Formula & Symmetry & experimental value & Theory & Result \\
\hline
Hg$_2$Li$_{10}$S$_7$ & Cm & - & DFT (r2SCAN) & volume 17.8 Å³/atom \\
AuKS$_2$ & P4/mbm & - & HSEsol & magnetic moment 0.00 μB/atom \\
Al$_2$Sr$_3$P$_4$ & C2/c & - & DFT-PBE & volume 25.1 Å³/atom \\
Ni$_4$Sc$_3$Sb$_3$ & P3m1 & - & DFT-PBE & volume 17.7 Å³/atom \\
Rh$_2$O$_3$ & P3m1 & Rh2O3 (corundum, R-3c): optical gap = 1.22 eV (298 K, indirect, reflectance) & DD-r2SCANH with spin-orbit coupling & calculated band gap 1.78 eV \\
BiBaNa$_3$O$_5$ & C2/m & - & r2SCAN+rVV10 & volume 15.6 Å³/atom \\
EuLiCl$_3$ & Cmcm & - & r2SCAN+U, with Eu²⁺ and U = 5 eV & band gap with the 4f electrons by r2SCAN+U 3.40 eV \\
Ni$_9$Co$_8$Y$_2$ & R-3m & - & DFT (r2SCAN) & largest atomic moment 1.95 μB; magnetisation 0.91 T; size of the spin polarisation at Fermi level 56 %; lead of parallel spins over the best other order 68 meV per magnetic atom \\
Al$_6$MgTb & Fm-3m & - & DFT (r2SCAN) & formation energy -0.17 eV/atom \\
AgCsSe & P4/nmm & - & HSEsol & volume 29.4 Å³/atom \\
VO$_2$ & Pca2$_1$ & - & constrained RPA (on PBEsol's bands without spin) & repulsion U in the frontier d bands by constrained RPA 2.8 eV; Hund's coupling J in the frontier d bands by constrained RPA 0.39 eV; ratio U/W of the frontier d bands by constrained RPA 1.26; ratio of the cost of moving an electron between two ions to its orbitals' spread by hopping 0.96 \\
NbRb$_2$Cl$_6$ & I4/mmm & - & r2SCAN+rVV10 & volume 27.5 Å³/atom \\